Simulation summary

| formula | system | theory | remark | result |
|---|---|---|---|---|
| two-layer slab of CdI2-type PbCl2 stacked parallel as AbC BcA | sites lettered from the bottom, anions in capitals | DFT-LDA | not checked against measurements | VBM relative to the vacuum level above -7.263 eV; energy of the conduction band bottom with the top-side vacuum level set to zero -4.483 eV |
| bilayer of GaSe-type Ga2SSe (S-Ga-Ga-Se from the bottom) on ZrS2 in AbC AbbA stacking | sites lettered from the bottom, anions in capitals, strained to a common lattice | HSE06 on r²SCAN+rVV10 geometries | not checked against measurements | VBM energy at 0.17 of the way from Γ to K, with the vacuum level above the slab set to zero -6.330 eV; projected weight of the highest-energy valence band state on layer 1 from the bottom 11 %; projected weight of the highest-energy valence band state on layer 2 from the bottom 89 %; conduction band minimum at M relative to the top vacuum level -4.903 eV; share of the CBM partial charge density in layer 1 from the bottom 99 %; share of the CBM partial charge density in layer 2 from the bottom 1 % |
| two GaSe-type Ga2SSe layers, Se-Ga-Ga-S (from the bottom) on S-Ga-Ga-Se (from the bottom), AbbA CbbC stacked | sites lettered from the bottom, anions in capitals | optB86b-vdW | not checked against measurements | VBM relative to the vacuum level above -5.990 eV; energy of the conduction band bottom with the top-side vacuum level set to zero -4.290 eV |
| PtSSe (S-Pt-Se upward) on PtSe2, AbC BaC stacked heterobilayer | sites lettered from the bottom, anions in capitals, strained to a common lattice | DFT-LDA | not checked against measurements | VBM relative to the vacuum level above -4.934 eV; energy of the conduction band bottom with the top-side vacuum level set to zero -4.494 eV |
| NbOI2-structured monolayer TaOF2 | relaxed from a polar start | DFT (PBEsol) | not checked against measurements; it has no polar well | VBM relative to the vacuum level above -5.570 eV; energy of the conduction band bottom with the top-side vacuum level set to zero -5.410 eV |
| monolayer boron phosphide on a polar monolayer of α-In2Se3-type Ga2Se3 | 2×2 on √3×√3 cells, rotated by 30°, the polar layer strained to fit, the polar layer's dipole towards boron phosphide, which lies on its fourfold side | HSE06 on r²SCAN+rVV10 geometries | not checked against measurements | valence band maximum relative to the vacuum above (at 0.41 of the way from Γ to K in the supercell's folded zone) -4.986 eV; projected weight of the highest-energy valence band state on layer 1 from the bottom 100 %; projected weight of the highest-energy valence band state on layer 2 from the bottom 0.00 %; conduction band minimum relative to the vacuum above (at K in the supercell's folded zone) -4.126 eV; share of the CBM partial charge density in layer 1 from the bottom 3 %; share of the CBM partial charge density in layer 2 from the bottom 97 % |